Simulation summary

Calculations on LiLu2O3H in Immm (on the lattice of LiLa2O3H) with PBEsol yield a lowest optical phonon at the zone centre (negative if imaginary) of -248.4 cm⁻¹.

Calculations on MgNi2Ga in P4/mmm with SevenNet-l3i5 (machine-learned potential) (remark: without LO-TO splitting) yield a highest zone-center phonon of 270 cm⁻¹.

With HSE06, we obtain for MgGaAlSeSTe<sub>2</sub> in No. 1 a theoretical smallest direct gap of 2.798 eV.

With r²SCAN, we obtain for the V-Ru compound V<sub>2</sub>Ru in No. 123 a density of states within about 0.2 eV of the Fermi level of 0.833 states/eV per atom.